{"formula": "aqueous [Ce(CH4N2O)(H2O)7]³⁺", "case": "dodecahedral, doublet, ligand bound by 1 carbonyl O; ligand, in any protonation state: urea", "xc": "B3LYP-D4/C-PCM with no outer waters", "O–H bond length of the H with the most positive partial charge [Å]": 0.971, "zero-point vibrational energy (ZPVE) [kJ/mol]": 602.2, "ligancy of Ce": 8}
{"formula": "H/Ru(0001) (1 ML, fcc hollow)", "case": "surface Ru atom (bonded to 4 H and 9 Ru, and to Si of the adsorbate; 0.3 Å above the adsorbate-free surface's top heavy atom; one of 2 alike) beside intact adsorbed SiH3(NEt2), coverage = 0.99/nm2", "xc": "RPBE ΔSCF on r²SCAN+rVV10 geometries", "remark": "its lab check passed, but had no case like this", "Ru 3d5/2 core-level binding energy relative to EF (calibrated against one experimental peak) [eV]": 279.98, "Ru 3d5/2 binding energy shift relative to the substrate peak [eV]": -0.02}
{"formula": "SiH₃N(CH₃)₂ adsorbate on Si-terminated NbSi₂(101̄2) bearing 9.1 Cl atoms nm⁻²", "case": "supercell area of 1.53 nm²", "xc": "r²SCAN+rVV10//rev-vdW-DF2", "remark": "the same calculation in rev-vdW-DF2 missed its lab check on clean surfaces; the surface itself rearranges; an adsorbed state may be short-lived; it may split as it lands; the layer has a lower arrangement that the search missed; the search may have missed a lower arrangement of the layer; may include a further rebuilding of the surface; it binds differently on the clean surface", "change in adsorption energy relative to the clean surface (positive = weaker binding) [eV]": 1.36}
{"formula": "perovskite BaTiO₃ with 1 Zn_Ti and 2 Ta_Ti substitutions in 8 formula units", "case": "lowest-energy configuration found, zero stress, space group Cm, pseudocubic axes with a ≤ b ≤ c", "xc": "PBEsol", "remark": "not checked against measurements", "lattice constant a [Å]": 4.019, "b lattice parameter [Å]": 4.027, "length of lattice vector c [Å]": 4.027, "volume per formula unit [Å³]": 65.16, "mean octahedron–anion–octahedron bond angle [°]": 174.6, "maximum deviation from 90° of the angles between lattice vectors [°]": 0.1}
{"formula": "monoclinic hafnia", "case": "(Ti_{Hf}–Y_{Hf}) defect complex, charge 0, spin 1/2, about C1 symmetry, nucleus: Hf with 7 O at 2.01 to 2.28 Å, 2.16 Å from the atom with the most spin", "xc": "r²SCAN on HSE06 geometries", "remark": "a lower, rearranged state exists", "integrated spin magnetization in the atom's Voronoi volume [electrons]": -0.006}
{"formula": "thermal ALD of Rh on Rh(100) from Rh(acac)(CO)2, then O3", "case": "doses: 10 Pa for 2 s then 100 Pa for 10 s, with 5 s purges, acac: acetylacetonate", "xc": "a mean-field microkinetic model on optB88-vdW//rev-vdW-DF2 (worse than guessing on published processes)", "remark": "this model missed its lab check; the model has no sink for the precursor's carbon, so any that stays limits growth; saturation is unsure, as dense layers rebuild the surface; no growth of Rh, with solid RhO2 favoured; that may be false, as this functional puts deposition too far uphill", "net Rh atom uptake per ALD cycle at 100 °C [atoms/nm²]": 0.00}
{"formula": "rutile SnO2", "sg": "P42/mnm", "case": "Ni on Sn's site, charge -2, spin 1, about D2h symmetry, nucleus: O with 2 Sn at 2.01 Å and 1 Ni at 2.08 Å, 2.08 Å from the atom with the most spin, mean of 2 alike", "xc": "r²SCAN on HSE06 geometries", "quadrupolar coupling constant χ of oxygen-17 [MHz]": 6.33, "integrated spin magnetization in the atom's Voronoi volume [electrons]": 0.031}
{"formula": "Si(100)-(2×1), with one OH and one H on each dimer, and every OH on the same side of the row", "case": "C atom (bonded to 3 H and C; one of 4 alike) of intact adsorbed Hf(NEtMe)4, coverage 0.42 per nm²", "xc": "r²SCAN+rVV10", "remark": "the surface is metastable, as it has a lower form; at best metastable, as a reacted form is lower", "d(C–H) [Å]": 1.09, "bonded C–C distance [Å]": 1.53, "height h above the top non-H atom of the adsorbate-free slab [Å]": 5.1}
{"formula": "amorphous gallium zinc oxide with an atomic Ga:Zn ratio of 1:5", "case": "Zn atom (bonded to 4 O; 3.00 Å from the defect) at an O vacancy (charge 0; the missing O was bonded to 2 Ga and 1 Zn; nearest metals Ga at 1.6 Å, Ga at 1.8 Å, Zn at 2.5 Å, Zn at 3.0 Å and Zn at 3.4 Å)", "xc": "r2SCAN", "remark": "such values missed their lab check; a learned potential made the glass", "C_Q(⁶⁷Zn) [MHz]": -6.5, "quadrupole asymmetry parameter η": 0.35}
{"formula": "AlH(acac) adsorbed on Al-terminated Ni2Al3(10-11)", "case": "acac: acetylacetonate", "xc": "rev-vdW-DF2", "remark": "this method missed its lab check", "formation energy taking Al(s), CH₄(g), H₂O(g) and H₂(g) as the reference states [eV]": 1.64}
{"formula": "pristine Pt(111)", "case": "ordered monolayer of the sulfonic acid C10H5F17O3S (R-SO3H → RSO3* + ½ H2, R = 1H,1H,2H,2H-perfluorodecyl), 2.5 molecules per square nanometre, with 1 in the computational cell", "xc": "rev-vdW-DF2", "remark": "this kind of calculation missed its lab check; such changes were mostly too negative", "work function difference (coated minus uncoated) [eV]": -0.42}
{"formula": "amorphous In-Ga oxide (In:Ga = 1:1)", "case": "O atom (bonded to 2 In and 1 Ga; 2.39 Å from the defect) at an O vacancy holding one H (charge -1; as H on metal; the missing O was bonded to 3 In and 1 Ga; nearest metals Ga at 1.5 Å, In at 2.4 Å, In at 2.4 Å, In at 2.5 Å and Ga at 3.6 Å)", "xc": "r2SCAN", "remark": "not checked against measurements; a learned potential made the glass; it may ionize in a larger cell; metals trap two of the electrons, and in HSE06 such forms are almost never as stable as charge +1; without the cell's charged background, about 0.2 eV higher per unit of positive charge; with the core hole its sign may differ", "initial-state ΔBE(O 1s) vs. the O mean in the defect-free film [eV]": -0.28, "initial-state O 1s core-level binding energy shift relative to the same atom in the defect-free structure [eV]": 0.08}